Calculated properties

compound	symmetry	case	method	remark	result
GeO2 on Ge(001)	-	Ge atom (bonded to 1 H at 1.51 Å, 1 O at 1.76 Å and 2 Ge at 2.43 to 2.45 Å; 0.9 Å into the Ge from the interface) in a stack	HSE06 ΔSCF	atoms' shifts narrowly missed their lab check; one small model of the interface	Ge 2p binding energy shift relative to the average inside the Ge layer 0.37 eV
diamond-cubic Ge	Fd-3m	As on Ge's site next to S on Ge's site, at the measured lattice, charge +1, atom: Ge with 1 S at 2.37 Å and 3 Ge at 2.43 to 2.47 Å, 2.4 Å from the defect	PBEsol ΔSCF on r2SCAN geometries	such values missed their lab check; one k-point can split like atoms by about 0.3 eV; less sure, as charge may have moved towards the hole	Ge 2p core-level shift relative to the perfect crystal 0.62 eV